{"compound": "ferroelectric orthorhombic hafnium(IV) oxide", "system": "complex of Si replacing Hf and Si replacing Hf, defect charge -2, C1 point symmetry", "method": "PBEsol at r2SCAN's lattice", "mean Si–O distance over 3 neighbors of the defect Si with the shorter nearest-O distance [Å]": 1.673, "mean Si–O distance over 3 neighbors of the defect Si with the longer nearest-O distance [Å]": 1.672}
{"compound": "α-Al2O3", "space_group": "R-3c", "system": "Cl on O's site next to Si on Al's site, charge 0, C1 symmetry", "method": "DFT-r2SCAN", "mean Si–O distance (defect Si to 3 O neighbours) [Å]": 1.727, "net spin magnetic moment [μB]": 0}